Simulation summary

Formula; Symmetry; Method; avg. Bader charge (Li) [e]; avg. Bader charge (Ag) [e]; avg. Bader charge (Np) [e]; avg. Bader charge (Se) [e]
Li2AgNpSe4; P2/m; DFT-r2SCAN; 0.90; 0.44; 1.89; -1.03